iron nickel boride Fe3Ni5B4 (space group Pm) by DFT-PBE → average distance between Ni and its 15 nearest neighbours 2.483 Å, average distance between Fe and its 15 nearest neighbours 2.484 Å
iron nickel boride Fe5Ni3B4 (space group Pm) by DFT-PBE → average distance between Ni and its 15 nearest neighbours 2.486 Å, average distance between Fe and its 15 nearest neighbours 2.487 Å